Formula  Case  Theory  Remark  Total EI cross section (50 eV) [Å²]  Total EI cross section (70 eV) [Å²]  Total EI cross section (100 eV) [Å²]  Total EI cross section (200 eV) [Å²]  Total EI cross section (500 eV) [Å²]  Total EI cross section (1000 eV) [Å²]
gaseous IrCp(C2H4)(CO)  name: carbonyl(cyclopentadienyl)(ethylene)iridium  binary-encounter-Bethe (BEB) theory on G0W0 levels//ωB97X-D3(BJ)  not checked against measurements  26.9  28.2  27.4  21.8  12.8  7.79
gaseous Co(CO)2(NO)(py)  name: dicarbonyl(nitrosyl)(pyridine)cobalt  binary-encounter-Bethe (BEB) theory on Hartree-Fock orbitals with an ωB97M-V threshold  not checked against measurements; its ionization threshold is unsure; spin-contaminated  18.5  20.7  21.3  18.4  11.6  7.26
gaseous Ru(C2H4)(CO)  name: carbonyl(ethylene)ruthenium  binary-encounter-Bethe (BEB) theory on G0W0 levels//ωB97X-D3(BJ)  not checked against measurements; a ground state's spin is unsure  16.3  17.1  16.6  13.3  7.89  4.80
gaseous SnMe(NH2)2  name: diamido(methyl)tin  binary-encounter-Bethe (BEB) theory on G0W0 levels//ωB97X-D3(BJ)  not checked against measurements  13.2  13.6  13.0  10.0  5.76  3.46